Calculated properties

| crystal | symmetry | system | method | change in net magnetic moment per vacancy [μ_B] |
|---|---|---|---|---|
| WAs2O7 | P21, No. 4 | neutral vacancy on the O sublattice | r2SCAN+U | 0.00 |
| Ni2Tl2O7 | Fd-3m, No. 227 | neutral vacancy on the O sublattice | r2SCAN meta-GGA | 0.00 |
| ordered Mg0.5Cd0.5S | P-4m2, No. 115 | neutral vacancy on the Cd sublattice | r2SCAN meta-GGA | 0.00 |
| Al2Cd17Si6O32 | P-1, No. 2 | neutral vacancy on the Cd sublattice | r2SCAN meta-GGA | 1.96 |
| Al2FeLi3O6 | Pna21, No. 33 | neutral vacancy on the O sublattice | r2SCAN+U | 0.00 |
| Cd3NaO4 | Pm-3m, No. 221 | neutral vacancy on the O sublattice | r2SCAN meta-GGA | -4.72 |
| TiSn3Ge4O12 | P-1 | neutral Ti vacancy | r2SCAN meta-GGA | 0.00 |
| Zn16Mg2P6Se9 | F222, No. 22 | neutral vacancy on the Zn sublattice | r2SCAN+rVV10 | 0.00 |
| FeS2C2N2 | C2/m, No. 12 | neutral vacancy on the S sublattice | r2SCAN+rVV10 | 0.00 |
| Ta2Ti2Cu3CaO12 | Pn-3, No. 201 | neutral vacancy on the O sublattice | r2SCAN meta-GGA | -2 |
| V4FeMn15N20 | P4/m, No. 83 | neutral vacancy on the N sublattice | r2SCAN meta-GGA | 0.32 |
| Ru8HgTl7O28 | R-3m, No. 166 | neutral vacancy on the O sublattice | r2SCAN meta-GGA | 0.04 |
| Pb13Cu2Pd11Zr13 | P1, No. 1 | neutral vacancy on the Zr sublattice | r2SCAN meta-GGA | 0.00 |
| Pd2NiTi | P63/mmc, No. 194 | neutral vacancy on the Ni sublattice | r2SCAN meta-GGA | 0.00 |
| Fe2NiCuSr8Ge4O24 | P4mm, No. 99 | neutral vacancy on the O sublattice | r2SCAN meta-GGA | 1.27 |
| Tl3In3WO12 | R3 | neutral O vacancy | r2SCAN meta-GGA | 0.00 |